Simulation summary

With PET-OMAD-S+D3(BJ) (machine-learned potential), we obtain for montroydite (HgO) [Pnma] (+1.12% shear strain between [100] and [001]) (remark: without LO-TO splitting) a highest Γ-point phonon frequency of 576 1/cm.
Calculations on cubic F3HLi4 [Pm-3m, #221] (+0.75% [110]/[001] shear strain) with DFT-PBEsol (remark: without LO-TO splitting) yield a highest Γ-point phonon frequency of 945 1/cm.